Crystal  Symmetry  Theory  Result
AgAlP2O7  P21/c  r²SCAN  n(O 2p) per atom summed over filled states 5.1; DOS-weighted average of E − E_VBM over occupied O 2p states -3.89 eV
Y2NiRh3Ge4  No. 115  r²SCAN  n(Y 4d) per atom summed over filled states 2.0; DOS-weighted average of E − E_F over occupied Y 4d states -2.83 eV; n(Ni 3d) per atom summed over filled states 8.8; DOS-weighted average of E − E_F over occupied Ni 3d states -2.35 eV; n(Rh 4d) per atom summed over filled states 8.4; DOS-weighted average of E − E_F over occupied Rh 4d states -3.15 eV
KLiS  No. 194  r²SCAN  n(K 3p) per atom summed over filled states 6.0; DOS-weighted average of E − E_VBM over occupied K 3p states -12.95 eV; n(S 3p) per atom summed over filled states 5.4; DOS-weighted average of E − E_VBM over occupied S 3p states -0.79 eV
RbCe2Cl6  No. 15  r²SCAN+U  n(Cl 3p) per atom summed over filled states 5.5; DOS-weighted average of E − E_VBM over occupied Cl 3p states -5.62 eV
KBaSiO3(OH)  No. 4  r²SCAN  n(K 3p) per atom summed over filled states 6.0; DOS-weighted average of E − E_VBM over occupied K 3p states -12.02 eV; n(Ba 5p) per atom summed over filled states 5.9; DOS-weighted average of E − E_VBM over occupied Ba 5p states -10.36 eV; n(H 1s) per atom summed over filled states 0.4; DOS-weighted average of E − E_VBM over occupied H 1s states -6.78 eV
Rb3CeF7  No. 8  r²SCAN  n(F 2p) per atom summed over filled states 5.6; DOS-weighted average of E − E_VBM over occupied F 2p states -0.81 eV
SrPt2Zn3  No. 191  r²SCAN  n(Pt 5d) per atom summed over filled states 9.4; DOS-weighted average of E − E_F over occupied Pt 5d states -3.45 eV; n(Zn 3d) per atom summed over filled states 10; DOS-weighted average of E − E_F over occupied Zn 3d states -7.60 eV
Y4SiN3  No. 194  r²SCAN  n(Y 4d) per atom summed over filled states 1.6; DOS-weighted average of E − E_F over occupied Y 4d states -3.09 eV; n(Si 3p) per atom summed over filled states 2.9; DOS-weighted average of E − E_F over occupied Si 3p states -1.99 eV; n(N 2p) per atom summed over filled states 4.2; DOS-weighted average of E − E_F over occupied N 2p states -3.36 eV
ThV4O12  No. 142  r²SCAN  n(Th 6d) per atom summed over filled states 1.2; DOS-weighted average of E − E_VBM over occupied Th 6d states -2.97 eV; n(Th 5f) per atom summed over filled states 0.5; DOS-weighted average of E − E_VBM over occupied Th 5f states -1.85 eV; n(V 3d) per atom summed over filled states 2.9; DOS-weighted average of E − E_VBM over occupied V 3d states -3.02 eV
TaNb12Sn3  Pmmm  r²SCAN  n(Ta 5d) per atom summed over filled states 3.8; DOS-weighted average of E − E_F over occupied Ta 5d states -1.81 eV; n(Nb 4d) per atom summed over filled states 4.3; DOS-weighted average of E − E_F over occupied Nb 4d states -1.81 eV; n(Sn 5s) per atom summed over filled states 1.2; DOS-weighted average of E − E_F over occupied Sn 5s states -8.37 eV
AgV2O6H  No. 15  r²SCAN  n(Ag 4d) per atom summed over filled states 9.8; DOS-weighted average of E − E_VBM over occupied Ag 4d states -1.39 eV; n(V 3d) per atom summed over filled states 2.9; DOS-weighted average of E − E_VBM over occupied V 3d states -4.28 eV; n(O 2p) per atom summed over filled states 4.8; DOS-weighted average of E − E_VBM over occupied O 2p states -3.43 eV
Sr2Au2BiSb  P-6m2  r²SCAN+rVV10  n(Au 5d) per atom summed over filled states 9.8; DOS-weighted average of E − E_F over occupied Au 5d states -5.18 eV; n(Bi 6s) per atom summed over filled states 1.8; DOS-weighted average of E − E_F over occupied Bi 6s states -11.67 eV; n(Bi 6p) per atom summed over filled states 4.4; DOS-weighted average of E − E_F over occupied Bi 6p states -2.96 eV
Sc2VMoO6  No. 146  r²SCAN+U  n(Sc 3d) per atom summed over filled states 1.2; DOS-weighted average of E − E_VBM over occupied Sc 3d states -4.38 eV; n(V 3d) per atom summed over filled states 3.1; DOS-weighted average of E − E_VBM over occupied V 3d states -2.14 eV; n(Mo 4d) per atom summed over filled states 4.1; DOS-weighted average of E − E_VBM over occupied Mo 4d states -3.05 eV
Mg6PdCu  No. 139  r²SCAN  n(Pd 4d) per atom summed over filled states 9.7; DOS-weighted average of E − E_F over occupied Pd 4d states -3.37 eV; n(Cu 3d) per atom summed over filled states 9.9; DOS-weighted average of E − E_F over occupied Cu 3d states -3.16 eV
Cs(NH3)NH2  No. 62  r²SCAN  n(Cs 5p) per atom summed over filled states 6.0; DOS-weighted average of E − E_VBM over occupied Cs 5p states -8.16 eV; n(N 2p) per atom summed over filled states 4.4; DOS-weighted average of E − E_VBM over occupied N 2p states -3.74 eV; n(H 1s) per atom summed over filled states 0.5; DOS-weighted average of E − E_VBM over occupied H 1s states -6.52 eV
MoFe4Ir  F-43m  r²SCAN  n(Mo 4d) per atom summed over filled states 5.3; DOS-weighted average of E − E_F over occupied Mo 4d states -2.86 eV; n(Fe 3d) per atom summed over filled states 6.7; DOS-weighted average of E − E_F over occupied Fe 3d states -2.65 eV; n(Ir 5d) per atom summed over filled states 8.0; DOS-weighted average of E − E_F over occupied Ir 5d states -3.13 eV
K2TlNpO5  Immm  r²SCAN  n(K 3p) per atom summed over filled states 6.0; DOS-weighted average of E − E_VBM over occupied K 3p states -12.27 eV; n(Tl 6s) per atom summed over filled states 1.8; DOS-weighted average of E − E_VBM over occupied Tl 6s states -3.60 eV; n(Tl 6p) per atom summed over filled states 0.4; DOS-weighted average of E − E_VBM over occupied Tl 6p states -2.57 eV
Ba2InTaO6  Fm-3m  r²SCAN  n(Ba 5p) per atom summed over filled states 5.9; DOS-weighted average of E − E_VBM over occupied Ba 5p states -10.43 eV; n(In 5s) per atom summed over filled states 0.5; DOS-weighted average of E − E_VBM over occupied In 5s states -5.34 eV; n(In 5p) per atom summed over filled states 0.8; DOS-weighted average of E − E_VBM over occupied In 5p states -3.37 eV
Ba3In8Ga3  C2/m  r²SCAN  n(Ga 4s) per atom summed over filled states 1.3; DOS-weighted average of E − E_F over occupied Ga 4s states -5.77 eV; n(Ga 4p) per atom summed over filled states 2.2; DOS-weighted average of E − E_F over occupied Ga 4p states -2.57 eV
Mn3Ti3Te2O16  Cm  r²SCAN+U  n(Mn 3d) per atom summed over filled states 5.0; DOS-weighted average of E − E_VBM over occupied Mn 3d states -3.94 eV; n(Ti 3d) per atom summed over filled states 1.9; DOS-weighted average of E − E_VBM over occupied Ti 3d states -4.84 eV; n(Te 5s) per atom summed over filled states 0.7; DOS-weighted average of E − E_VBM over occupied Te 5s states -11.26 eV
NiGa2S4  No. 5  r²SCAN  n(Ni 3d) per atom summed over filled states 8.4; DOS-weighted average of E − E_VBM over occupied Ni 3d states -2.66 eV; n(Ga 4s) per atom summed over filled states 1.0; DOS-weighted average of E − E_VBM over occupied Ga 4s states -8.02 eV; n(Ga 4p) per atom summed over filled states 1.7; n(S 3p) per atom summed over filled states 4.6
Au12Zn6In  No. 148  r²SCAN  n(Au 5d) per atom summed over filled states 9.8; DOS-weighted average of E − E_F over occupied Au 5d states -4.85 eV; n(Zn 3d) per atom summed over filled states 10; DOS-weighted average of E − E_F over occupied Zn 3d states -7.81 eV; n(In 5s) per atom summed over filled states 1.4; DOS-weighted average of E − E_F over occupied In 5s states -6.06 eV
Sc3ZrGa12  No. 123  r²SCAN  n(Sc 3d) per atom summed over filled states 2.1; DOS-weighted average of E − E_F over occupied Sc 3d states -2.35 eV; n(Zr 4d) per atom summed over filled states 3.3; DOS-weighted average of E − E_F over occupied Zr 4d states -2.80 eV; n(Ga 4s) per atom summed over filled states 1.1; DOS-weighted average of E − E_F over occupied Ga 4s states -6.54 eV
Ca2(OH)2IBr  No. 8  r²SCAN  n(Br 4p) per atom summed over filled states 5.8; DOS-weighted average of E − E_VBM over occupied Br 4p states -1.72 eV
Sc3Ag3Ge2Si  No. 189  r²SCAN  n(Ge 4p) per atom summed over filled states 3.5; DOS-weighted average of E − E_F over occupied Ge 4p states -2.88 eV; n(Si 3p) per atom summed over filled states 3.6; DOS-weighted average of E − E_F over occupied Si 3p states -3.16 eV
Nd(HSeO3)(SeO3)·2H2O  No. 19  r²SCAN+rVV10  n(Nd 5d) per atom summed over filled states 1.1; DOS-weighted average of E − E_VBM over occupied Nd 5d states -3.03 eV; n(H 1s) per atom summed over filled states 0.4; DOS-weighted average of E − E_VBM over occupied H 1s states -6.38 eV; n(Se 4p) per atom summed over filled states 2.1; DOS-weighted average of E − E_VBM over occupied Se 4p states -4.46 eV
CrNi9Cu2  No. 123  r²SCAN  n(Cr 3d) per atom summed over filled states 5.1; DOS-weighted average of E − E_F over occupied Cr 3d states -2.32 eV; n(Ni 3d) per atom summed over filled states 8.8; DOS-weighted average of E − E_F over occupied Ni 3d states -2.08 eV; n(Cu 3d) per atom summed over filled states 9.7; DOS-weighted average of E − E_F over occupied Cu 3d states -3.07 eV
Sr3Au2In7  No. 166  r²SCAN  n(Au 5d) per atom summed over filled states 9.7; DOS-weighted average of E − E_F over occupied Au 5d states -4.79 eV; n(In 5s) per atom summed over filled states 1.2; DOS-weighted average of E − E_F over occupied In 5s states -5.47 eV; n(In 5p) per atom summed over filled states 2.4; DOS-weighted average of E − E_F over occupied In 5p states -2.81 eV
LaPd6Al  No. 123  r²SCAN  n(La 5d) per atom summed over filled states 2.2; DOS-weighted average of E − E_F over occupied La 5d states -2.76 eV; n(La 4f) per atom summed over filled states 0.3; DOS-weighted average of E − E_F over occupied La 4f states -2.33 eV; n(Pd 4d) per atom summed over filled states 9.3; DOS-weighted average of E − E_F over occupied Pd 4d states -2.64 eV
C10H10MnN4O10  No. 14  r²SCAN+rVV10  n(N 2p) per atom summed over filled states 3.3; DOS-weighted average of E − E_VBM over occupied N 2p states -6.15 eV; n(H 1s) per atom summed over filled states 0.4; DOS-weighted average of E − E_VBM over occupied H 1s states -8.84 eV
CsFe2Br8  No. 12  r²SCAN+U+rVV10  n(Cs 5p) per atom summed over filled states 6.0; DOS-weighted average of E − E_F over occupied Cs 5p states -6.68 eV; n(Fe 3d) per atom summed over filled states 5.9; DOS-weighted average of E − E_F over occupied Fe 3d states -5.48 eV; n(Br 4p) per atom summed over filled states 5.4; DOS-weighted average of E − E_F over occupied Br 4p states -1.49 eV
BaTe2  No. 140  r²SCAN+rVV10  n(Ba 5p) per atom summed over filled states 6.0; DOS-weighted average of E − E_VBM over occupied Ba 5p states -13.57 eV; n(Te 5s) per atom summed over filled states 1.9; DOS-weighted average of E − E_VBM over occupied Te 5s states -10.97 eV; n(Te 5p) per atom summed over filled states 4.7; DOS-weighted average of E − E_VBM over occupied Te 5p states -2.50 eV